Calculations on Ru(CH3C(O)CHC(CH2)O)(acac) adsorbed on Ru(10-11) (acac: acetylacetonate) with rev-vdW-DF2 yield a shortest bond from adsorbate Ru to surface Ru of 2.49 Å, a shortest C–Ru bond length between adsorbate and surface of 2.19 Å, a shortest O–Ru bond length between adsorbate and surface of 2.09 Å, a largest C-C bond length inside the adsorbate of 1.52 Å, a longest Ru-O bond length in the adsorbate of 2.09 Å and a longest C-O bond length in the adsorbate of 1.40 Å.